DFT results

ditantalum carbide (P-3m1), B bound to the Ta vacancy, 1 C and 4 Ta around the boron atom by DFT-r2SCAN => vibrational energy ħω of B in the fixed host (lowest of three modes) 38 meV, vibrational energy ħω of B in the fixed host (middle of three modes) 65 meV, vibrational energy ħω of B in the fixed host (highest of three modes) 69 meV